Simulation summary

formula; symmetry; theory; result
α-quartz germanium dioxide; -; DFT (r2SCAN); "one-dimensional r.m.s. amplitude of vibration of germanium atoms at 0 K 0.037 Å; one-dimensional r.m.s. amplitude of vibration of oxygen atoms at 0 K 0.061 Å"
AsP₅; Cm; r2SCAN+rVV10; "one-dimensional r.m.s. amplitude of vibration of arsenic atoms at 0 K 0.044 Å; one-dimensional r.m.s. amplitude of vibration of phosphorus atoms at 0 K 0.052 Å"
copper(II) tetrafluoroborate (Cu(BF₄)₂); C2/m; r2SCAN+rVV10; "one-dimensional r.m.s. amplitude of vibration of copper atoms at 0 K 0.053 Å; one-dimensional r.m.s. amplitude of vibration of boron atoms at 0 K 0.062 Å; one-dimensional r.m.s. amplitude of vibration of fluorine atoms at 0 K 0.071 Å"
GaAlS₃; Cc; DFT (r2SCAN); "one-dimensional r.m.s. amplitude of vibration of gallium atoms at 0 K 0.044 Å; one-dimensional r.m.s. amplitude of vibration of aluminum atoms at 0 K 0.053 Å; one-dimensional r.m.s. amplitude of vibration of sulfur atoms at 0 K 0.054 Å"
Se₂S; P2₁; r2SCAN+rVV10; "one-dimensional r.m.s. amplitude of vibration of selenium atoms at 0 K 0.051 Å; one-dimensional r.m.s. amplitude of vibration of sulfur atoms at 0 K 0.061 Å"
Bi₂ZnMnO₆; R3; r2SCAN+U; "one-dimensional r.m.s. amplitude of vibration of bismuth atoms at 0 K 0.032 Å; one-dimensional r.m.s. amplitude of vibration of zinc atoms at 0 K 0.041 Å; one-dimensional r.m.s. amplitude of vibration of manganese atoms at 0 K 0.035 Å; one-dimensional r.m.s. amplitude of vibration of oxygen atoms at 0 K 0.057 Å"
LiSr3Be3(BO3)3F4; R3m; DFT (r2SCAN); "one-dimensional r.m.s. amplitude of vibration of lithium atoms at 0 K 0.086 Å; one-dimensional r.m.s. amplitude of vibration of strontium atoms at 0 K 0.042 Å; one-dimensional r.m.s. amplitude of vibration of beryllium atoms at 0 K 0.059 Å; one-dimensional r.m.s. amplitude of vibration of boron atoms at 0 K 0.053 Å; one-dimensional r.m.s. amplitude of vibration of oxygen atoms at 0 K 0.059 Å; one-dimensional r.m.s. amplitude of vibration of fluorine atoms at 0 K 0.062 Å"
Mn2CrSe3S; Cm; DFT (r2SCAN); "one-dimensional r.m.s. amplitude of vibration of manganese atoms at 0 K 0.049 Å; one-dimensional r.m.s. amplitude of vibration of chromium atoms at 0 K 0.044 Å; one-dimensional r.m.s. amplitude of vibration of selenium atoms at 0 K 0.042 Å; one-dimensional r.m.s. amplitude of vibration of sulfur atoms at 0 K 0.052 Å"
Nb₃O₇F; Cm; DFT (r2SCAN); "one-dimensional r.m.s. amplitude of vibration of niobium atoms at 0 K 0.031 Å; one-dimensional r.m.s. amplitude of vibration of oxygen atoms at 0 K 0.058 Å; one-dimensional r.m.s. amplitude of vibration of fluorine atoms at 0 K 0.062 Å"
AgCuHgGeSe₄; I-4; r2SCAN+rVV10; "one-dimensional r.m.s. amplitude of vibration of silver atoms at 0 K 0.056 Å; one-dimensional r.m.s. amplitude of vibration of copper atoms at 0 K 0.056 Å; one-dimensional r.m.s. amplitude of vibration of mercury atoms at 0 K 0.048 Å; one-dimensional r.m.s. amplitude of vibration of germanium atoms at 0 K 0.043 Å; one-dimensional r.m.s. amplitude of vibration of selenium atoms at 0 K 0.046 Å"
Sr₂ScGaSe₅; Cmc2₁; r2SCAN+rVV10; "one-dimensional r.m.s. amplitude of vibration of strontium atoms at 0 K 0.045 Å; one-dimensional r.m.s. amplitude of vibration of scandium atoms at 0 K 0.048 Å; one-dimensional r.m.s. amplitude of vibration of gallium atoms at 0 K 0.044 Å; one-dimensional r.m.s. amplitude of vibration of selenium atoms at 0 K 0.043 Å"
Y₂VO₄(PO₄); I-4m2; DFT (r2SCAN); "one-dimensional r.m.s. amplitude of vibration of yttrium atoms at 0 K 0.035 Å; one-dimensional r.m.s. amplitude of vibration of vanadium atoms at 0 K 0.036 Å; one-dimensional r.m.s. amplitude of vibration of phosphorus atoms at 0 K 0.039 Å; one-dimensional r.m.s. amplitude of vibration of oxygen atoms at 0 K 0.058 Å"
GaAl₂As₃; Cc; DFT (r2SCAN); "one-dimensional r.m.s. amplitude of vibration of gallium atoms at 0 K 0.043 Å; one-dimensional r.m.s. amplitude of vibration of aluminum atoms at 0 K 0.051 Å; one-dimensional r.m.s. amplitude of vibration of arsenic atoms at 0 K 0.040 Å"
SbAs2P; Pm; r2SCAN+rVV10; "one-dimensional r.m.s. amplitude of vibration of antimony atoms at 0 K 0.042 Å; one-dimensional r.m.s. amplitude of vibration of arsenic atoms at 0 K 0.047 Å; one-dimensional r.m.s. amplitude of vibration of phosphorus atoms at 0 K 0.054 Å"
ordered Sn₀.₅Ge₀.₅Se₂; P-42c; r2SCAN+rVV10; "one-dimensional r.m.s. amplitude of vibration of tin atoms at 0 K 0.041 Å; one-dimensional r.m.s. amplitude of vibration of germanium atoms at 0 K 0.044 Å; one-dimensional r.m.s. amplitude of vibration of selenium atoms at 0 K 0.050 Å"
zinc silicon arsenide (ZnSiAs₂); R3m; DFT (r2SCAN); "one-dimensional r.m.s. amplitude of vibration of zinc atoms at 0 K 0.049 Å; one-dimensional r.m.s. amplitude of vibration of silicon atoms at 0 K 0.051 Å; one-dimensional r.m.s. amplitude of vibration of arsenic atoms at 0 K 0.042 Å"
ordered Hg₀.₂₅Cd₀.₇₅S; Pmn2₁; r2SCAN+rVV10; "one-dimensional r.m.s. amplitude of vibration of mercury atoms at 0 K 0.047 Å; one-dimensional r.m.s. amplitude of vibration of cadmium atoms at 0 K 0.048 Å; one-dimensional r.m.s. amplitude of vibration of sulfur atoms at 0 K 0.054 Å"
chromium trioxide (CrO₃); P2₁/c; r2SCAN+rVV10; "one-dimensional r.m.s. amplitude of vibration of chromium atoms at 0 K 0.051 Å; one-dimensional r.m.s. amplitude of vibration of oxygen atoms at 0 K 0.075 Å"
Ge(BF4)2; C2; r2SCAN+rVV10; "one-dimensional r.m.s. amplitude of vibration of germanium atoms at 0 K 0.051 Å; one-dimensional r.m.s. amplitude of vibration of boron atoms at 0 K 0.059 Å; one-dimensional r.m.s. amplitude of vibration of fluorine atoms at 0 K 0.069 Å"
AgCu₄F₇; Imm2; DFT (r2SCAN); "one-dimensional r.m.s. amplitude of vibration of silver atoms at 0 K 0.055 Å; one-dimensional r.m.s. amplitude of vibration of copper atoms at 0 K 0.047 Å; one-dimensional r.m.s. amplitude of vibration of fluorine atoms at 0 K 0.070 Å"
Cu₂HgSiSe₂S₂; Fmm2; DFT (r2SCAN); "one-dimensional r.m.s. amplitude of vibration of copper atoms at 0 K 0.055 Å; one-dimensional r.m.s. amplitude of vibration of mercury atoms at 0 K 0.045 Å; one-dimensional r.m.s. amplitude of vibration of silicon atoms at 0 K 0.048 Å; one-dimensional r.m.s. amplitude of vibration of selenium atoms at 0 K 0.042 Å; one-dimensional r.m.s. amplitude of vibration of sulfur atoms at 0 K 0.051 Å"
GdMoN₃; C2/c; DFT (r2SCAN); "one-dimensional r.m.s. amplitude of vibration of gadolinium atoms at 0 K 0.034 Å; one-dimensional r.m.s. amplitude of vibration of molybdenum atoms at 0 K 0.032 Å; one-dimensional r.m.s. amplitude of vibration of nitrogen atoms at 0 K 0.058 Å"
vanadium oxytrifluoride (VOF₃); Pc; r2SCAN+rVV10; "one-dimensional r.m.s. amplitude of vibration of vanadium atoms at 0 K 0.043 Å; one-dimensional r.m.s. amplitude of vibration of oxygen atoms at 0 K 0.064 Å; one-dimensional r.m.s. amplitude of vibration of fluorine atoms at 0 K 0.068 Å"
MgGaAlTe3Se; P1; r2SCAN+rVV10; "one-dimensional r.m.s. amplitude of vibration of magnesium atoms at 0 K 0.063 Å; one-dimensional r.m.s. amplitude of vibration of gallium atoms at 0 K 0.046 Å; one-dimensional r.m.s. amplitude of vibration of aluminum atoms at 0 K 0.055 Å; one-dimensional r.m.s. amplitude of vibration of tellurium atoms at 0 K 0.042 Å; one-dimensional r.m.s. amplitude of vibration of selenium atoms at 0 K 0.046 Å"